SrPdZnGe$_{2}$ (I-4m2), +1.5% uniaxial strain along [100]
functional: PBE
c-axis lattice parameter: 10.67 Å
mass per unit volume: 6.539 g/cm^3
average distance from each atom to its closest neighbor: 2.732 Å
shortest Zn–X distance (X in the first shell): 2.574 Å
maximum first-shell Zn–neighbour separation r$_{max}$: 2.602 Å
⟨ε$_{⊥}$⟩: -0.344 %

In$_{3}$AlO$_{6}$ (R3), +0.8% biaxial strain in the (0001) plane
functional: PBE
m$_{e}$*: 0.19 mₑ

TiSiO$_{4}$ (titanium orthosilicate) (Cmmm)
functional: GW (G₀W₀@PBE)
calculated bandgap: 2.8 eV

KH2N (P42/ncm)
functional: optB88-vdW
remark: doubtful
hole eff. mass (directional harmonic avg.): 4.707 mₑ

SrCd$_{2}$As$_{2}$ (P-3m1), +2% uniaxial strain along [1-100]
functional: r2SCANh
calculated bandgap: 1.1 eV

W3SiC4 (P-43m), on the lattice of Sn3SiC4
functional: PBEsol
average distance from each atom to its closest neighbor: 2.065 Å
W-site bond length averaged over the 4 nearest neighbours: 2.129 Å

LaYGa$_{2}$O$_{6}$ (P4/mmm)
functional: MACE-MPA-0 (machine-learned potential)
remark: without LO-TO splitting
maximum zone-center phonon frequency (no LO-TO splitting): 717 1/cm

InGaSb$_{2}$ (P3m1)
functional: LDA
remark: doubtful
single-crystal elastic constant C44: 21.65 GPa
Poisson's ratio (Hill): 0.274
Vickers hardness (empirical model): 3.991 GPa
longitudinal wave speed c$_{L}$ in a polycrystal: 3.834 km s⁻¹
speed of sound (shear waves, polycrystal): 2.138 km s⁻¹
Debye temperature Θ$_{D}$ from the average sound velocity: 226.3 K

La3In4Cl (I4/mcm), -1.5% biaxial strain in the (100) plane
functional: PBEsol
average DOS within approximately ±0.4 eV of the Fermi level: 0.435 states/eV per atom
elastic strain energy: 5.460 meV/atom
average in-plane stress (tensile positive): -2.162 GPa

AgAu$_{4}$Pd (P-6m2), at 12 GPa
functional: PET-MAD-S 1.6 (machine-learned potential)
volume per atom: 16 A^3/atom

Sn$_{3}$GeO$_{8}$ (I-42m), -2.4% biaxial strain in the (001) plane
functional: PET-MAD-S 1.6 (machine-learned potential)
elastic strain energy: 18.33 meV/atom
average in-plane stress (tensile positive): -11.34 GPa

BaPSe$_{3}$ (P2$_{1}$/c)
functional: HSE06@PBE
calculated bandgap: 3.0 eV